* Ca2MgCdN2I2 (Cmm2): GGA-PBEsol excess enthalpy over a mechanical mixture of Cmm2 Mg3CdN2I2 and Cmm2 Ca3CdN2I2 19.23 meV atom⁻¹
* WMo (Cmmm), (010) surface, 8.9 Å film: GGA-PBEsol average DOS within approximately ±0.2 eV of the Fermi level 0.838 states/eV per atom